Simulation summary

formula	symmetry	experiment	method	remark	net moment [μB per atom]
PdTlBi2	P4/nmm	-	r2SCAN	-	0.00
langasite-type strontium tantalum gallium silicate	-	-	r2SCAN	-	0.00
boron monoselenide	R3m	-	r²SCAN+rVV10	-	0.00
BaCaO2	R-3m	-	r2SCAN	-	0.00
MnCuAs	Pnma	-	r2SCAN	-	0.00
ScNa₃Br₆	P2₁/c	-	HSE06	-	0.00
α-manganese monoarsenide	P6₃/mmc	saturation moment per atom 1.7 μB (NiAs type, 0 K)	PBE	-	1.43
anyuiite (Pb₂Au)	-	-	PBE	-	0.00
ordered Hg₀.₅Cd₀.₅O	P6₃/mmc	-	r²SCAN+rVV10	-	0.00
Pt₂LuSi₂	C2/m	-	r2SCAN	-	0.00
PbHf₃B	Pm3̄m	-	r²SCAN+rVV10	-	0.00
PbCaGe₂Cl₁₄	P3̄1c	-	vdW-DF-cx	-	0.00
Au₂Ag₂Np	C2/m	-	r2SCAN	-	0.00
Ir₂Ca₂Ge	Immm	-	r2SCAN	-	0.00
DyOs2SiC	Cmcm	-	r2SCAN	4f moments left out	0.00
ilmenite-type TiSnO3	R-3	-	r2SCAN	-	0.00
Ra2DyNbO6	Fm-3m	-	r2SCAN	4f moments left out	0.00
Ba2Th5Si12	P6/mmm	-	r²SCAN+rVV10	-	0.00
spinel CdY₂Se₄	Fd3̄m	-	r2SCAN	-	0.00
Zr2CBi2	P-3m1	-	r2SCAN	-	0.00
Pd₂Nd₂Ca	P4/mbm	-	r2SCAN	4f moments left out	0.00
BeCdK₄O₄	I222	-	r2SCAN	-	0.00
Tb3Al6C6H2	R-3m	-	r2SCAN	4f moments left out	0.00
GaTeCl	P3m1	-	r²SCAN+rVV10	-	0.00